First-principles data

| compound | functional | m(Yb) [Bohr magnetons] | m(O) [Bohr magnetons] |
|---|---|---|---|
| ytterbium iron garnet (Yb3Fe5O12) | r2SCAN+U | -0.89 | 0.05 |